First-principles data

We ran HSE06-D3(BJ)//r2SCAN+rVV10 on the reaction Ga-O-H* + SiH(NMe2)3 → Ga-O-SiH(NMe2)2* + HNMe2 (next cycle's ligand exchange; following O-H* + GaMe3 → O-GaMe2* + CH4 and then O-GaMe2* + H2O → O-GaMe(OH)* + CH4 and then O-GaMe(OH)* + H2O → O-Ga(OH)2* + CH4; the grafted Ga is bonded to one O and one OH of the surface) on α-cristobalite SiO2(101) with 4.9 single silanols per nm² (1.63 nm² cell) (remark: the starting surface has a lower form) and found that its slab LUMO energy relative to vacuum after the reaction step (any gaseous product removed) is -0.87 eV.

When the reaction N-H* + SiH2(NMe2)2 → N-SiH2(NMe2)* + HNMe2 (first ligand exchange) on β-phase Si₃N₄(0001) at coverages of 6.0 NH₂ nm⁻² and 6.0 NH nm⁻² (1.50 nm² supercell) is calculated with HSE06-D3(BJ)//r2SCAN+rVV10, the slab LUMO energy relative to vacuum after the reaction step (any gaseous product removed) is -0.84 eV.